Simulation summary

formula & space group & system & method & lattice constant a [Å] & lattice constant c [Å] & average of the 4 shortest interatomic distances from the doping site [Å] & relative variation of the volume per atom [%] \\
\hline
Hg$_2$MgTe$_6$Zn$_3$ & P3m1 & In$_\text{Hg}$ (site 2 of 2), 1 in every 8 substituted & r2SCAN meta-GGA & 4.469 & 22.12 & 2.835 & 0.585 \\